Formula & Case & Functional & Remark & Zinc 2p core-level binding energy minus its mean value in the film without defects [eV] \\
\hline
amorphous InGaZnO4 cooled from the melt at 270 K/ps & Zn atom (with a share of the trapped electrons; neighbours O at 1.91 and 1.93 Å; nearest metal In at 2.61 Å; 1.48 Å from the defect) at an O vacancy holding one H (charge -1; as H on metal; the missing O was bonded to 2 In and 1 Ga; nearest metals Zn at 1.5 Å, In at 1.9 Å, Zn at 2.1 Å, Zn at 2.6 Å and Ga at 3.0 Å) & LAK ΔSCF on r2SCAN geometries & not checked against measurements; a learned potential made the glass; metals trap two of the electrons, and in HSE06 such forms are almost never as stable as charge +1; includes a lasting rearrangement of the glass; without the cell's charged background, about 0.2 eV higher per unit of positive charge & 0.35 \\